{"compound": "C18H12N6O4Zn", "space_group": "C2", "method": "r2SCAN+rVV10", "mean Bader basin volume V_Bader of Zn [Å3]": 11.4, "mean Bader basin volume V_Bader of C [Å3]": 9.4, "mean Bader basin volume V_Bader of O [Å3]": 17.2, "mean Bader basin volume V_Bader of N [Å3]": 14.0, "mean Bader basin volume V_Bader of H [Å3]": 6.1}
{"compound": "Ti3FeN", "space_group": "Cmcm", "method": "r2SCAN", "mean Bader basin volume V_Bader of Ti [Å3]": 10.5, "mean Bader basin volume V_Bader of Fe [Å3]": 20.4, "mean Bader basin volume V_Bader of N [Å3]": 11.3}
{"compound": "Y2ScAl2", "space_group": "P4/mbm", "method": "r2SCAN", "mean Bader basin volume V_Bader of Y [Å3]": 18.9, "mean Bader basin volume V_Bader of Sc [Å3]": 19.6, "mean Bader basin volume V_Bader of Al [Å3]": 34.5}
{"compound": "TaCoNiGa", "space_group": "F-43m", "method": "r2SCAN", "mean Bader basin volume V_Bader of Ta [Å3]": 13.6, "mean Bader basin volume V_Bader of Co [Å3]": 12.9, "mean Bader basin volume V_Bader of Ni [Å3]": 12.8, "mean Bader basin volume V_Bader of Ga [Å3]": 12.9}
{"compound": "DyCu3S3", "space_group": "R-3", "method": "r2SCAN", "mean Bader basin volume V_Bader of Dy [Å3]": 15.1, "mean Bader basin volume V_Bader of Cu [Å3]": 12.7, "mean Bader basin volume V_Bader of S [Å3]": 22.8}
{"compound": "KNiUS4", "space_group": "P2_1/m", "method": "r2SCAN", "mean Bader basin volume V_Bader of K [Å3]": 21.1, "mean Bader basin volume V_Bader of Ni [Å3]": 11.9, "mean Bader basin volume V_Bader of U [Å3]": 18.6, "mean Bader basin volume V_Bader of S [Å3]": 27.1}
{"compound": "NiIr4Ga3", "space_group": "I4/mmm", "method": "r2SCAN", "mean Bader basin volume V_Bader of Ni [Å3]": 9.6, "mean Bader basin volume V_Bader of Ir [Å3]": 17.5, "mean Bader basin volume V_Bader of Ga [Å3]": 9.5}
{"compound": "Mg5MnO6", "space_group": "C2/m", "method": "r2SCAN+U", "mean Bader basin volume V_Bader of Mg [Å3]": 4.5, "mean Bader basin volume V_Bader of Mn [Å3]": 9.2, "mean Bader basin volume V_Bader of O [Å3]": 13.9}
{"compound": "La6IrP2Se3", "space_group": "C2/m", "method": "r2SCAN+rVV10", "mean Bader basin volume V_Bader of La [Å3]": 22.6, "mean Bader basin volume V_Bader of Ir [Å3]": 33.5, "mean Bader basin volume V_Bader of P [Å3]": 31.9, "mean Bader basin volume V_Bader of Se [Å3]": 33.6}
{"compound": "sodium silicide", "space_group": "C2/c", "method": "r2SCAN", "mean Bader basin volume V_Bader of Na [Å3]": 10.7, "mean Bader basin volume V_Bader of Si [Å3]": 36.6}
{"compound": "Sr2LaPd2", "space_group": "P4/mbm", "method": "r2SCAN", "mean Bader basin volume V_Bader of Sr [Å3]": 21.4, "mean Bader basin volume V_Bader of La [Å3]": 34.4, "mean Bader basin volume V_Bader of Pd [Å3]": 34.2}
{"compound": "TiFe2Ni9", "space_group": "P4/mmm", "method": "r2SCAN", "mean Bader basin volume V_Bader of Ti [Å3]": 8.8, "mean Bader basin volume V_Bader of Fe [Å3]": 10.1, "mean Bader basin volume V_Bader of Ni [Å3]": 11.5}